FeCl2 [R-3m] by PW91 -> density of states within about 0.2 eV of the Fermi energy 0.755 states/eV per atom, mean Fermi speed 1.651 10⁵ m/s, spin polarisation near the Fermi level -100 %, maximum site-projected spin moment 3.428 μB; vs expt.: ordered moment = 4.4 μB (hexagonal, for Fe, neutron diffraction)
Mo4SSeTe6 [Pm, #6], isolated sheet, thickness 1 layer by DFT-LDA (remark: doubtful: it includes the strain energy of another functional's geometry) -> formation energy from the elements -0.29 eV per atom
LaMnSi [P4/nmm] by AM05 (remark: doubtful: it includes the strain energy of another functional's geometry) -> formation energy from the elements -0.50 eV per atom
SnPbO2 [P4/nmm, #129], isolated sheet, thickness 1 layer by PBE0@PBE (remark: doubtful) -> IP 6.70 eV
Sn3PtSe7S [Cm] by PET-OMat-S (machine-learned potential) -> VRH shear modulus G 19.75 GPa, E_VRH 48.99 GPa, maximum zone-centre vibrational frequency of the computational cell 278.3 cm⁻¹, energy of mixing ΔE_mix (reference states: Sn3PtS8 and Sn3PtSe8, both in space group R-3m) 3.342 meV atom⁻¹, Voigt-Reuss-Hill Poisson ratio ν_VRH 0.240, polycrystalline longitudinal sound velocity 3.135 km s⁻¹
FeCo2Pt [Pmmm], (110) surface, 4.2 Å film by EAM (force field) -> E_surf 2.28 J/m²
CdI2-type platinum(IV) selenide, isolated sheet, thickness 1 layer by PBE+D3(BJ) -> IP 5.64 eV
InBiSe3, Ga dopant on an In site (Ga_In) in a sheet, in-plane ε_xx = ε_yy = -0.8%, 1/7 substitution by GGA-PBE -> lattice parameter along the a axis 4.068 Å, vertical height h between the lowest and highest atoms 6.854 Å, mean dopant-site bond length (CN = 6) 3.019 Å, change in the in-plane area per atom 0.000 %
Al2CoRu (1 1 0) [P4/mmm, #123], d_slab = 10.3 Å by GGA-PBEsol -> WF 4.90 eV
TiMg2GeO6 [R3, #146] by DFT-LDA -> theoretical bandgap energy 3.21 eV
wurtzite AlP [P63mc], (11-20) surface, 7.8 Å film by HSE06 hybrid DFT -> theoretical minimum direct energy gap 2.670 eV; vs expt.: bulk AlP (F-43m): smallest direct gap = 3.56 eV (300 K)
Ba6N2BiAs [Fm-3m] by DFT-LDA (remark: doubtful: it includes the strain energy of another functional's geometry) -> energy of mixing ΔE_mix (reference states: Ba3NBi and Ba3NAs, both in space group Pm-3m) 5.627 meV atom⁻¹
hafnium(IV) silicate (HfSiO4) [F-43m, #216], neutral Hf vacancy (V_Hf), calculated in a cell of 24 atoms by AM05 -> net magnetic moment of the simulation cell (spin only) 4 μB, maximum site-projected spin moment 0.832 μB
AuSb2 [Pa-3], (001) surface, 6.8 Å film by r2SCAN meta-GGA (remark: doubtful: it includes the strain energy of another functional's geometry) -> E_surf 0.46 J/m²
NbTi2Zr2N5 (1 0 0) [C2/m, #12], d_slab = 9.1 Å by GGA-PBE -> WF 4.06 eV
Sn4SSe7 [Pm], sheet, 2 layers by PBE+D3 (remark: doubtful) -> E_vac − E_CBM 5.39 eV